[RS-DDH] In3GaTe4 (space group R3m): calculated smallest valence-to-conduction band gap at the same k-point = 0.808 eV
[r2SCAN meta-GGA] Cd2SSe (space group R3m), +3% biaxial strain in the (0001) plane, other dimensions held: total energy per atom referenced to zero strain = 16.91 meV/atom, half-trace of the in-plane stress tensor (compression negative) = 3.383 GPa